Calculated properties

compound; symmetry; functional; remark; result
BCoZn; P4/nmm; DFT (PBEsol); -; "near-Fermi-level density of states (DOS, window half-width ≈ 0.2 eV) 0.239 states/eV per atom; Hill-averaged shear modulus GH 91.75 GPa; Young's modulus (Voigt–Reuss–Hill average) 236.9 GPa; C11 295.4 GPa; C12 122.3 GPa; C13 136.3 GPa"
Heusler MnIr2Al; Fm-3m; HISS; without LO-TO splitting; highest optical phonon frequency at Γ 318 cm^-1
Cd₄S₅Te₂Zn₃; R3m; HISS; -; calculated direct band gap 0.850 eV
ordered CsK₀.₇₅Rb₀.₂₅Te; P-43m; DFT (PBEsol); -; static dielectric constant ε0 6.5